WTa2Zr2C5 (100) surface (space group C2/m), slab thickness = 18.4 Å | DFT-HSE06 | calculated band gap 0.0 eV
VHfS2Se2, 2D slab | HSE12 | largest spin moment on one atom 1.625 μB
AgSc5Se6S2 (space group R3m) | SCAN0 | calculated band gap 3.1 eV
Ti3Fe2Al (space group P4/mmm), neutral Ti-on-Al antisite, 24-atom cell, from the pure elements | DFT-r2SCAN (remark: doubtful: the cells may be in different spin or electronic states, so their differences needn't come from the stated change) | formation energy 0.4 eV
silver aluminate (space group Pna2_1), Pb_Al center, sublattice concentration 1/8 | DFT-r2SCAN | lattice constant a 5.522 Å | lattice constant b 7.019 Å | lattice constant c 5.489 Å | mean distance from the doped site to its 4 nearest neighbours 2.149 Å | change in volume per atom 4.406 %
CuNiSrSi (11-20) surface (space group P-6m2), slab thickness = 6.1 Å | DFT-PBEsol | surface energy 1.3 J/m2
WUC2 (001) surface (space group Pnma), slab thickness = 16.5 Å | LDA+SOC | density of states within about 0.2 eV of the Fermi level 1.235 states/eV per atom
V2MnBr6 (space group C2/m), neutral Br vacancy (next to 3 V), 27-atom cell | DFT-r2SCAN (remark: not the ground state) | net spin moment of the cell 34 μB | largest spin moment on one atom 4.625 μB
NbS (space group P-3m1), Au substituting for Nb, 1 in 18 | DFT-r2SCAN (remark: doubtful: it includes the strain energy of another functional's geometry) | substitution energy 2.7 eV
C40 CrSi2 (space group P6222), Mg substituting for Si, 1 in 18 | DFT-PBEsol (remark: doubtful: the moment doesn't fit the electron count, so bands are partly filled on this k-mesh) | net spin moment of the cell 0.637 μB | largest spin moment on one atom 0.123 μB
ScCu5Ga7 (space group Cm), Al substituting for Ga (next to 4 Cu, 9 Ga and 1 Sc), 1 in 14 | DFT-r2SCAN | lattice constant a 9.845 Å | lattice constant b 8.647 Å | lattice constant c 5.111 Å | mean distance from the doped site to its 14 nearest neighbours 2.862 Å | change in volume per atom -0.149 %
HfTiV2O8 (space group Pm) | DFT-r2SCAN | volume 17 Å³/atom
AlGaHgS3Se (space group P1) | revPBE0 | calculated band gap 3.4 eV
AgPd4Sc3 (space group R-3m), Mg_Sc center (8-fold site), sublattice concentration 1/12 | DFT-HSE06 | density of states within about 0.4 eV of the Fermi level 0.466 states/eV per atom
HfZrZn4, (100) film, about 8 Å thick ({11-20} on the underlying hexagonal axes) | vdW-DF3-opt2 | density of states within about 0.2 eV of the Fermi level 1.057 states/eV per atom
gallium(II) sulfide (space group R-3m), vanadium replacing S, dopant: V, 12.5% | PBEsol+SOC (remark: doubtful: the moment doesn't fit the electron count, so bands are partly filled on this k-mesh) | net spin moment of the cell 2.217 μB | largest spin moment on one atom 2.065 μB | largest orbital moment on one atom, in size 0.079 μB
WPd7 (space group I4/mmm), Au substituting for Pd (next to 8 Pd and 4 W), 1 in 28 | DFT-r2SCAN | density of states within about 0.4 eV of the Fermi level 0.782 states/eV per atom
ZnPd2PtSc4 (space group C2/m) | DFT-r2SCAN | lattice constant c 8.104 Å | density 7.541 g/cm³ | mean distance to the nearest neighbour 2.825 Å | mean distance from Pt to its 8 nearest neighbours 2.834 Å
ZnAgY4 (110) surface (space group P4/mmm), slab thickness = 5.0 Å | DFT-HSE06 | work function 3.0 eV
YCaSe2F (100) surface (space group P4/nmm), slab thickness = 5.9 Å | DFT-HSE06 (remark: doubtful: the cell's symmetry or starting geometry may have kept it from a lower structure) | ionization energy 5.0 eV
InCu2Pd3 (010) surface (space group Cmmm), slab thickness = 18.5 Å | DFT-r2SCAN | work function 4.5 eV
cubic double perovskite strontium aluminum tantalate | DFT-HSE06 | calculated widest gap near the Fermi level 5.274 eV | calculated gap between filled and empty levels 5.274 eV
Mn3SnGe2 (space group P6/mmm), Al substituting for Sn, 1 in 6 | DFT (LDA) (remark: doubtful: it includes the strain energy of another functional's geometry) | substitution energy 0.3 eV
MoWSSe3 (space group P2_1/m) | r²SCAN+D3(BJ) | volume 20 Å³/atom
Pb3Sn2S2Te3 (space group Cm) | DFT-HSE06 | calculated band gap 0.4 eV
TiHf2SiO8 (space group Cmm2), neutral V_O center (site 2 of 4), supercell size: 24 atoms | DFT-HSE06 (remark: doubtful: a missing or small moment may come from starting with too little spin, or none) | calculated widest gap near the Fermi level 3.116 eV | calculated gap between filled and empty levels 0.673 eV
LaFAt2 (space group R3m) | rVV10 (remark: doubtful) | mean electron effective mass 1.28 m_e
In7Mg2 (0001) surface (space group P-31m), slab thickness = 14.6 Å | WC (remark: doubtful: it includes the strain energy of another functional's geometry) | surface energy 0.6 J/m2
ZrTa2NbN4 (space group P-6m2), neutral Nb vacancy, 32-atom cell | DFT-r2SCAN | mean outward shift of the defect site's first shell of neighbours 0.054 Å | largest shift of a host atom 0.070 Å
Sr2Pd2In3 (space group C2/m), (001) surface, 7.0 Å film | DFT-HSE06 (remark: doubtful: it includes the strain energy of another functional's geometry) | surface energy 0.9 J/m2
Zn4Sc3Si2 (space group P31m), In_Si center, sublattice concentration 1/6 | DFT-r2SCAN | density of states within about 0.4 eV of the Fermi level 0.313 states/eV per atom
Pt3CaSi (space group I4mm) | AM05 | density of states within about 0.4 eV of the Fermi level 0.302 states/eV per atom